Computed values

formula; system; theory; remark; result
TiN(111), with a full layer of NH in the places of the next N; "N atom (in C8H24N4Ta; bonded to 2 C and Ta; accepting an H bond from N; one of 4 alike) of the adsorbed product of the step N-H* + Ta(NMe2)5 → N-Ta(NMe2)4* + HNMe2, coverage 1.08 per nm²"; r2SCAN ΔSCF on r2SCAN+rVV10 geometries; "its lab check passed, but had no case like this; an idealized termination; the product may have lower forms; the hole is probably overscreened in this small cell"; "N 1s core-level binding energy (CLBE, Fermi-level reference, aligned to one measured peak) 398.34 eV; N 1s core-level shift with respect to the substrate line 1.13 eV; final-state component of the N 1s CLS (referenced to the substrate line) 1.45 eV"
hydroxylated MgO(111) (13.1 bridging OH/nm²); "N atom (bonded to 2 C and Hf; accepting an H bond from O; one of 3 alike) of intact adsorbed Hf(NMe2)4, coverage 1.09 per nm²"; HSE06 ΔSCF on r2SCAN+rVV10 geometries; its lab check passed, but had no case like this; binding energy E_b of the nitrogen 1s level with respect to the vacuum level of the surface without adsorbates (calibrated to one measured line) 401.14 eV